Computed values

According to r2SCAN+rVV10, a gain peak (mostly the antisymmetric deformation of CH3 bonded to Si) in the infrared difference spectrum (after less before, reacting groups only, field normal to the surface, 20 cm-1 line width) of the step S-H* + SiMe3(NMe2) → S-SiMe3* + HNMe2 on Ge(100)-(2×1), with one SH and one H on each dimer, and every SH on the same side of the row (1.3 nm² cell) (remark: not checked against measurements; the product may have lower forms) has an IR intensity gain per cell, expressed as a single line of equal peak height of 7.3 km/mol. At the r2SCAN+rVV10 level, a gain peak (mostly the bend of OH bonded to Si; the lower in wavenumber of 2 such) in the infrared difference spectrum (after less before, reacting groups only, field normal to the surface, 20 cm-1 line width) of the step O-H* + SiMe3(NEt2) → O-SiMe2(NEt2)* + CH4 on α-cristobalite SiO2(101) with a single-silanol density of 4.9 nm⁻² (1.6 nm² cell) (remark: not checked against measurements; the product may have lower forms) shows an IR intensity gain per cell, expressed as a single line of equal peak height of 33 km/mol.